Computed values

Within r2SCAN, a Ge vacancy near the interface of SiO2 on Si0.5Ge0.5(001) strained to Si (9.0 Å into the Si0.5Ge0.5 from interface 2, at a site bonded to 2 Ge + 2 Si) (remark: one site in one model; one charge is only metastable; a nearby site is lower; a lower state of another sort isn't counted; the same calculation in HSE06 missed its lab check) is found to have a +1/0 trap level above the Si₀.₅Ge₀.₅ valence band edge of -0.36 eV.
Within r2SCAN+rVV10, the etch step (*Ge)GeF3 + HF(g) + HF(g) → *GeH + GeF4(g) + HF(g) (HF breaking the last Ge-Ge back bond, with a second HF as the proton's relay; once the site has reacted with 2 HF) on H-terminated Ge(111) (one H per surface Ge atom) (simulation box with 1.25 nm² in-plane area) (remark: not checked against measurements; may include the relief of strain in an etched pit; other bonds change too; the product probably lies well above its usual form) is found to have an energy of reaction for infinitely separated reactants and products of 1.37 eV.
Within r2SCAN, a Ga atom (bonded to 4 O; to 5 O without the defect; 2.01 Å from the defect) at an O vacancy (charge +2; the missing O was bonded to 1 In and 2 Ga; nearest metals In at 1.9 Å, Ga at 2.0 Å, Ga at 2.6 Å, Ga at 2.7 Å and In at 3.3 Å) in a-InGaO (In:Ga = 1:5) (remark: not checked against measurements; a learned potential made the glass; includes a lasting rearrangement of the glass; without the cell's charged background, about 0.2 eV higher per unit of positive charge; with the core hole its sign may differ) is found to have an initial-state Ga 1s core-level binding energy shift relative to the Ga average in the defect-free film of 0.09 eV and a Ga 1s BE shift (initial state only, same atom, defective minus pristine) of 0.38 eV.
Within harmonic transition-state theory on rev-vdW-DF2, HCOOH* → CHOH* + O* on acac-precovered Ir(111) (3.1 acac/nm²) (1.61 nm² cell, acac: acetylacetonate) (remark: this method missed its lab check on clean surfaces' barriers; the layer has a lower arrangement that the search missed; counts from the reactant's rearranged layer; the top may be too high, as its layer is in a higher form than the reactant's; the search may have missed a lower arrangement of the layer) is found to have a log10 of the reactive sticking coefficient at 300 °C, neglecting site blocking by the layer of -15.0.